Calculated properties

At the CCSD(T)//ωB97X-D3(BJ) level, the gas-phase ion-pair formation e⁻ + SiH3O → Si(O)H2⁺ + H⁻ + e⁻ (parent molecule: siloxy radical) (remark: not checked against measurements) shows a thermodynamic threshold (T = 0 K) of 11.07 eV.
At the B2GP-PLYP-D3(BJ)//ωB97X-D3(BJ) level, the gas-phase ion-pair formation e⁻ + TiCpH2 → TiCpH⁺ + H⁻ + e⁻ (remark: not checked against measurements) shows a thermodynamic threshold (T = 0 K) of 8.46 eV.
At the PBE0-D3(BJ)//ωB97X-D3(BJ) level, the gas-phase dissociative ionization e⁻ + TaEt → Ta + C2H5⁺ + 2 e⁻ (remark: not checked against measurements; an atom's spin-orbit lowering may be too small) shows a thermodynamic threshold (T = 0 K) of 10.50 eV.
According to ωB97M-V//ωB97X-D3(BJ), the gas-phase dissociative ionization e⁻ + ZrCl4(SMe2) → ZrCl4⁺ + Me2S + 2 e⁻ (remark: not checked against measurements) has a thermodynamic threshold (T = 0 K) of 12.06 eV.
At the r2SCAN-D4//ωB97X-D3(BJ) level, gas-phase CF₂CFO⁺ production via e⁻ + C₂F₅COF → CF₂CFO⁺ + CF₃ + 2e⁻ (parent molecule: pentafluoropropionyl fluoride) shows a thermodynamic threshold (T = 0 K) of 12.88 eV.
According to ωB97M-V//ωB97X-D3(BJ), the gas-phase ion-pair formation e⁻ + AuMe(CNMe) → AuMe⁺ + CNMe⁻ (as loosely held pieces) + e⁻ (CNMe: methyl isocyanide) (remark: not checked against measurements) has a thermodynamic threshold (T = 0 K) of 11.24 eV.
At the B2GP-PLYP-D3(BJ)//ωB97X-D3(BJ) level, the capture of a free electron by vapor-phase MoO₂Cl(NH₂) with dissociation to MoO₂Cl⁻ + NH₂ (remark: not checked against measurements; a ground state's spin is unsure) shows a thermodynamic threshold (T = 0 K) of 1.75 eV.
At the PBE0-D3(BJ)//ωB97X-D3(BJ) level, the gas-phase dissociative ionization e⁻ + CF3CH=CHF → CF3 + CHF=CH⁺ (rearranged) + 2 e⁻ (parent molecule: (E)-1,3,3,3-tetrafluoropropene) shows a thermodynamic threshold (T = 0 K) of 13.30 eV.
According to PBE0-D3(BJ)//ωB97X-D3(BJ), the dissociative attachment of a free electron to GaH₂(NiPr₂) (gas phase, products GaH(NiPr₂)⁻ and H) (remark: not checked against measurements) has a thermodynamic threshold (T = 0 K) of 2.01 eV.
According to PBE0-D3(BJ)//ωB97X-D3(BJ), dissociative electron attachment to gas-phase InOBr yielding O⁻ and InBr (remark: not checked against measurements) has a thermodynamic threshold (T = 0 K) of 0.75 eV.
At the ωB97M-V//ωB97X-D3(BJ) level, the gas-phase dissociative electron attachment e⁻ + MgCpH → MgH + Cp⁻ (remark: not checked against measurements) shows a thermodynamic threshold (T = 0 K) of 1.93 eV.
According to B2GP-PLYP-D3(BJ)//ωB97X-D3(BJ), the electron-impact fragmentation of WCl₅(OH) gas into the positive ion WCl₅⁺ and the negative ion OH⁻ (remark: not checked against measurements) has a thermodynamic threshold (T = 0 K) of 9.69 eV.
According to PBE0-D3(BJ)//ωB97X-D3(BJ), the reaction AsOI(g) + e⁻ → AsI⁺(g) + O⁻(g) + e⁻ (remark: not checked against measurements) has a thermodynamic threshold (T = 0 K) of 11.90 eV.
At the B2GP-PLYP-D3(BJ)//ωB97X-D3(BJ) level, the reaction NbF₄(g) + e⁻ → NbF₃⁺(g) + F(g) + 2e⁻ (remark: not checked against measurements) shows a thermodynamic threshold (T = 0 K) of 13.99 eV.
At the ωB97M-V//ωB97X-D3(BJ) level, the SiH + F⁺ + 2e⁻ channel in the electron ionization of gas-phase SiHF (remark: not checked against measurements) shows a thermodynamic threshold (T = 0 K) of 23.65 eV.
At the B2GP-PLYP-D3(BJ)//ωB97X-D3(BJ) level, the gas-phase ion-pair formation e⁻ + AcOtBu → (CH3)3COCO⁺ (as loosely held pieces) + CH3⁻ + e⁻ (parent molecule: tert-butyl acetate) (remark: not checked against measurements) shows a thermodynamic threshold (T = 0 K) of 9.47 eV.
According to B2GP-PLYP-D3(BJ)//ωB97X-D3(BJ), gas-phase HfCl₂⁺ production via e⁻ + HfCl₂(OH) → HfCl₂⁺ + OH + 2e⁻ (remark: not checked against measurements) has a thermodynamic threshold (T = 0 K) of 13.19 eV.
According to ωB97M-V//ωB97X-D3(BJ), the dissociative attachment of a free electron to ZrBr₂ (gas phase, products ZrBr⁻ and Br) (remark: not checked against measurements) has a thermodynamic threshold (T = 0 K) of 3.43 eV.
At the ωB97M-V//ωB97X-D3(BJ) level, the reaction SnH₃Cl(g) + e⁻ → SnH₂Cl⁺(g) + H(g) + 2e⁻ (remark: not checked against measurements) shows a thermodynamic threshold (T = 0 K) of 10.96 eV.
At the r2SCAN-D4//ωB97X-D3(BJ) level, the gas-phase dipolar dissociation e⁻ + InH(NH₃) → InH⁻ + NH₃⁺ + e⁻ (remark: not checked against measurements) shows a thermodynamic threshold (T = 0 K) of 9.90 eV.
According to B2GP-PLYP-D3(BJ)//ωB97X-D3(BJ), the GeF₂(OH) + F⁺ + 2e⁻ channel in the electron ionization of gas-phase GeF₃(OH) (remark: not checked against measurements) has a thermodynamic threshold (T = 0 K) of 22.72 eV.
At the r2SCAN-D4//ωB97X-D3(BJ) level, the reaction Fe(PF₃)₂(g) + e⁻ → Fe(PF₃)(g) + PF₃⁻(g) (remark: not checked against measurements; a ground state's spin is unsure) shows a thermodynamic threshold (T = 0 K) of 1.64 eV.
According to r2SCAN-D4//ωB97X-D3(BJ), the gas-phase dissociative ionization e⁻ + RuEt(CO)2 → RuEt(CO)⁺ (rearranged) + CO + 2 e⁻ (remark: not checked against measurements; a ground state's spin is unsure) has a thermodynamic threshold (T = 0 K) of 9.08 eV.
At the r2SCAN-D4//ωB97X-D3(BJ) level, the gas-phase dissociative ionization e⁻ + GaCl(NH2) → Ga(NH2)⁺ + Cl + 2 e⁻ (remark: not checked against measurements) shows a thermodynamic threshold (T = 0 K) of 11.17 eV.